Simulation summary

r²SCAN+rVV10 run on NbNi2S3 (space group P2_1/m, no. 11) finished: electrons per atom (filled shells, Ni 3d) = 8.8, band centre from the Fermi level (filled shells, Ni 3d) = -2.02 eV, electrons per atom (filled shells, Nb 4d) = 4.2, band centre from the Fermi level (filled shells, Nb 4d) = -3.61 eV, electrons per atom (filled shells, S 3p) = 4.5, band centre from the Fermi level (filled shells, S 3p) = -4.35 eV
DFT (r2SCAN) run on ErCoGe2 (space group Cmcm) finished: permittivity at 633 nm (ε1) = 2.2, permittivity at 633 nm (ε2) = 11
DFT (r2SCAN) run on YPdB4 (space group I4/mmm) finished: colour CIELAB (L*) = 74, colour CIELAB (a*) = 3, colour CIELAB (b*) = 10, colour CIELAB (C*) = 11
r²SCAN+U run on NiMnCr2O6 (space group R3, no. 146) finished: nearest neighbours (Mn–O) = 1.90 Å, nearest neighbours (Cr–O) = 1.96 Å, nearest neighbours (Ni–O) = 1.99 Å